1. Ag5BiTe6 (C2/m, #12), (010) facet, d_slab = 6.2 Å: HSE06 calculated band gap 0.00 eV
2. Sr2Rh4ZnGa3 (C222, #21), substitutional Sn on the Ga site (4-fold site), 1 in every 9 substituted: vdW-DF2 density of states within about 0.4 eV of the Fermi level 0.376 states/eV per atom
3. K2MgC2O6 (R-3m, #166), substitutional Na on the Mg site, 1 in every 4 substituted: PBEsol (remark: doubtful: the moment doesn't fit the electron count, so bands are partly filled on this k-mesh) net spin moment of the cell 0.697 μB, largest spin moment on one atom 0.024 μB
4. SrBi2O6 (P-31m), (11-20) surface, 5.6 Å film: HSE06@PBE ionization potential 8.42 eV